Calculated properties

formula & symmetry & functional & result \\
\hline
Ag3(NO3)2(N3) & Cmc21 & r²SCAN & stiffness coefficient c11 71.4 GPa; stiffness coefficient c12 25.6 GPa; stiffness coefficient c13 39.4 GPa; stiffness coefficient c22 33.2 GPa; stiffness coefficient c23 36.5 GPa; stiffness coefficient c33 76.4 GPa \\
AgPdF6 & Cc, monoclinic & r2SCAN and HSE06 & stiffness coefficient c44 29.9 GPa; stiffness coefficient c55 16.4 GPa; stiffness coefficient c66 14.4 GPa; stiffness coefficient c15 6.9 GPa; stiffness coefficient c25 -7.1 GPa; stiffness coefficient c35 3.8 GPa \\
CsVO2(SeO3) & P21, monoclinic & r²SCAN & stiffness coefficient c11 34.0 GPa; stiffness coefficient c12 17.8 GPa; stiffness coefficient c13 18.6 GPa; stiffness coefficient c22 49.9 GPa; stiffness coefficient c23 29.3 GPa; stiffness coefficient c33 47.0 GPa \\
Ga5As3S3 & Pmm2, orthorhombic & r²SCAN & stiffness coefficient c44 28.9 GPa; stiffness coefficient c55 43.0 GPa; stiffness coefficient c66 15.2 GPa \\
Zn3In2S6 & P3m1, trigonal & r2SCAN+rVV10 and r2SCAN & stiffness coefficient c11 113 GPa; stiffness coefficient c12 51.5 GPa; stiffness coefficient c13 44.4 GPa; stiffness coefficient c33 106 GPa; stiffness coefficient c44 18.6 GPa; stiffness coefficient c14 -1.7 GPa \\
Ba2YInTe5 & Cmc21, orthorhombic & r2SCAN+rVV10 and r2SCAN & stiffness coefficient c11 70.0 GPa; stiffness coefficient c12 18.3 GPa; stiffness coefficient c13 27.0 GPa; stiffness coefficient c22 46.2 GPa; stiffness coefficient c23 22.5 GPa; stiffness coefficient c33 48.3 GPa \\
ZrRhSb & F-43m & r²SCAN & stiffness coefficient c11 238 GPa; stiffness coefficient c12 105 GPa; stiffness coefficient c44 71.2 GPa \\
Na2CoGeO4 & Pc, monoclinic & r2SCAN+U and HSE06 & stiffness coefficient c11 103 GPa; stiffness coefficient c12 42.9 GPa; stiffness coefficient c13 66.7 GPa; stiffness coefficient c22 109 GPa; stiffness coefficient c23 80.7 GPa; stiffness coefficient c33 121 GPa \\
MnCr2SnO6 & R3, rhombohedral & r2SCAN+U and HSE06 & stiffness coefficient c11 340 GPa; stiffness coefficient c12 158 GPa; stiffness coefficient c13 134 GPa; stiffness coefficient c33 267 GPa; stiffness coefficient c44 101 GPa; stiffness coefficient c14 -3.8 GPa \\
Hf3Ni4Bi2Sb2 & I-42m, tetragonal & r²SCAN & stiffness coefficient c11 212 GPa; stiffness coefficient c12 69.6 GPa; stiffness coefficient c13 66.5 GPa; stiffness coefficient c33 202 GPa; stiffness coefficient c44 59.8 GPa; stiffness coefficient c66 67.6 GPa \\
kesterite copper zinc silicon selenide & - & r²SCAN & stiffness coefficient c11 98.5 GPa; stiffness coefficient c12 56.0 GPa; stiffness coefficient c13 59.1 GPa; stiffness coefficient c33 98.1 GPa; stiffness coefficient c44 43.0 GPa; stiffness coefficient c66 42.8 GPa \\
Zn3TeS2 & Cc & r²SCAN & stiffness coefficient c46 -11.5 GPa \\